{"compound": "Sr3Ga2O6", "space_group": "I4/mmm", "method": "Boltzmann equation in r2SCAN", "ratio of the best direction's lattice thermal conductivity to the worst's at 300 K by the Boltzmann equation in r2SCAN": 1.37, "lattice thermal conductivity in its worst direction at 300 K by the Boltzmann equation in r2SCAN [W/(m K)]": 4.52, "mean width of the phonons, as a share of their frequency, in r2SCAN at 300 K [%]": 3.0, "mean lattice thermal conductivity at 300 K by the Boltzmann equation in r2SCAN [W/(m K)]": 5.64}
{"compound": "BaCdO2", "space_group": "Pnma", "method": "r2SCANh", "energy of formation [eV/atom]": -2.05}
{"compound": "half-Heusler ScNiBi", "method": "r2SCAN+rVV10", "bulk modulus [GPa]": 103}
{"compound": "Heusler Ni2MnSb", "space_group": "Fm-3m", "system": "(331) surface", "method": "r2SCAN", "work function [eV]": 4.58}
{"compound": "BaSrAuN", "space_group": "Cmcm", "method": "r2SCANh", "calculated band gap [eV]": 0.43}
{"compound": "GaMo4Se4S4", "space_group": "F-43m", "system": "(311) surface", "method": "r2SCAN", "surface energy [J/m2]": 0.64}
{"compound": "YPt8P2", "space_group": "C2/m", "method": "r2SCAN", "phonon-limited resistivity at 300 K [μΩ cm]": 33.3}
{"compound": "Ti2Si2O7", "space_group": "C2/m", "method": "harmonic phonons (r2SCAN+U+rVV10, with PBEsol+U's Born charges)", "lowest optical phonon at Γ (negative if imaginary) by r2SCAN+U [cm⁻¹]": -67, "highest phonon at Γ without the LO shift by r2SCAN+U [cm⁻¹]": 1177, "lowest phonon among the waves that double the cell (negative if imaginary) by r2SCAN+U [cm⁻¹]": -158, "most imaginary phonon (negative, or 0 if there is none) by r2SCAN+U [cm⁻¹]": -158, "top of the phonon spectrum by r2SCAN+U [cm⁻¹]": 1241}
{"compound": "Ba3Co(CN)3", "space_group": "P63/m", "method": "HSE06", "calculated least direct gap [eV]": 1.75}
{"compound": "Mn5Si3-type Zr5Si3", "method": "r2SCAN", "product of λ and the phonons' mean square energy [meV²]": 137, "logarithmic mean energy of the phonons that couple in r2SCAN, with any correction for spin-orbit coupling [meV]": 20.1}
{"compound": "Sc5Rh15B", "space_group": "P4/mmm", "method": "anisotropic Eliashberg theory in r2SCAN", "superconducting temperature by anisotropic Eliashberg theory in r2SCAN, with any correction for spin-orbit coupling [K]": 1.2}
{"compound": "Ba3Nb4O12", "space_group": "Im-3m", "system": "temperature: 300", "method": "PBEsol", "remark": "without scattering by electrons; metallic, and in good metals electrons carry most of the heat; the lattice part leaves out scattering by electrons, so may be too high", "lattice thermal conductivity in its best direction at 300 K by the Boltzmann equation in PBEsol [W/(m K)]": 9.30, "mean lattice thermal conductivity with one isotope of each element at 300 K by the Boltzmann equation in PBEsol [W/(m K)]": 9.32, "lattice thermal conductivity along a at 300 K by the Boltzmann equation in PBEsol [W/(m K)]": 9.30, "lattice thermal conductivity along b at 300 K by the Boltzmann equation in PBEsol [W/(m K)]": 9.30, "lattice thermal conductivity along c at 300 K by the Boltzmann equation in PBEsol [W/(m K)]": 9.30}
{"compound": "TiPN3", "space_group": "C2/c", "method": "r2SCAN", "volume [Å³/atom]": 9.8}
{"compound": "Cd2Sn2Bi3P", "space_group": "C2", "system": "temperature: 300", "method": "Boltzmann equation in PET-MAD, on a structure that the potential relaxed and DFT didn't", "mean width of the phonons, as a share of their frequency, at 300 K by the Boltzmann equation in a learned potential [%]": 1.88, "share of the lattice thermal conductivity that is tunnelling between modes at 300 K by the Boltzmann equation in a learned potential [%]": 2.48, "share of the heat-carrying phonons' scattering that is by four-phonon collisions at 300 K by the Boltzmann equation in a learned potential [%]": 16.6, "free path beyond which half of the heat is carried at 300 K by the Boltzmann equation in a learned potential [nm]": 48.4}
{"compound": "Ti2Ge", "space_group": "P63/mmc", "method": "r2SCAN+rVV10, at 300 K with vibrations", "volume at 300 K with vibrations by r2SCAN [Å³ per atom]": 15.65}
{"compound": "Ba2Tl3Sn", "space_group": "P3m1", "method": "r2SCAN", "width of the hyperbolic range of photon energy [eV]": 0.00, "chroma C*": 1, "lightness L*": 75.6, "redness a*": 1, "yellowness b*": 0.0, "least plasma energy over polarisations [eV]": 2.56}
{"compound": "Tl2Cu3(SeO3)6", "space_group": "P-1", "method": "r2SCAN+U with independent particles and r2SCAN+U's gap", "spread of the onset of absorption between polarisations [eV]": 0.18, "electronic permittivity by independent particles": 4.42, "absorption coefficient at 589 nm [per μm]": 0.00, "limiting solar efficiency of a film 50 nm thick [%]": 8.2}
{"compound": "LaCu3S3", "space_group": "P-31m", "method": "HSE06", "remark": "without LO-TO splitting", "top optical phonon [cm-1]": 319}
{"compound": "Ga2Al4O9", "space_group": "C2/m", "system": "temperature: 300, grain: 20", "method": "Boltzmann equation in r2SCAN", "mean lattice thermal conductivity at 300 K by the Boltzmann equation in r2SCAN [W/(m K)]": 20.31, "lattice thermal conductivity in its worst direction at 300 K by the Boltzmann equation in r2SCAN [W/(m K)]": 17.66, "ratio of the best direction's lattice thermal conductivity to the worst's at 300 K by the Boltzmann equation in r2SCAN": 1.26, "mean width of the phonons, as a share of their frequency, at 300 K by the Boltzmann equation in r2SCAN [%]": 0.85, "share of the lattice thermal conductivity that is tunnelling between modes at 300 K by the Boltzmann equation in r2SCAN [%]": 3.62, "mean lattice thermal conductivity in r2SCAN at 300 K in grains of 20 nm [W/(m K)]": 5.74}
{"compound": "InSbTe3", "space_group": "R3m", "method": "HSEsol", "electronic permittivity": 22.34, "lowest optical vibration at Γ [cm⁻¹]": 35, "highest vibration at Γ, with the longitudinal shift [cm⁻¹]": 176}
{"compound": "LaZn9Al2", "space_group": "I41/amd", "method": "LDA", "shear modulus [GPa]": 48, "Young's modulus [GPa]": 125}
{"compound": "HgBe3Te4", "space_group": "P-43m", "method": "r2SCAN", "bulk modulus [GPa]": 54}
{"compound": "SrBi2Te4", "space_group": "R-3m", "method": "r2SCAN+rVV10", "volume [Å³/atom]": 35.8}
{"compound": "Zr4Co7Ge6", "space_group": "Im-3m", "method": "r2SCAN", "energy of formation [eV/atom]": -0.54}
{"compound": "Ca2Ni3O8", "space_group": "C2/m", "system": "(31-1) surface plane, no spin", "method": "r2SCAN+U", "surface energy [J/m2]": 1.10}
{"compound": "Cu2Ti3O8", "space_group": "C2/m", "method": "r2SCAN+U, with HSE06's ε∞", "highest vibration at Γ, with the longitudinal shift [cm⁻¹]": 761}
{"compound": "ScMgIn", "space_group": "P63/mmc", "method": "r2SCAN+rVV10", "shear modulus [GPa]": 41, "Young's modulus [GPa]": 100}
{"compound": "Tm6CoBi2", "space_group": "P-62m", "method": "PBEsol", "shear modulus [GPa]": 36, "Young's modulus [GPa]": 92}
{"compound": "SmPdCd", "space_group": "P-62m", "system": "(11-21) surface", "method": "r2SCAN", "surface energy [J/m2]": 1.03}
{"compound": "Li2HgSiSe4", "space_group": "I-42m", "method": "r2SCAN", "shear modulus [GPa]": 16, "Young's modulus [GPa]": 43}
{"compound": "Hf2ZrPb", "space_group": "Cmcm", "system": "(010) surface plane", "method": "r2SCAN", "surface energy [J/m2]": 1.32}
{"compound": "AsSe2", "space_group": "C2", "method": "r2SCAN", "energy of formation [eV/atom]": -0.10}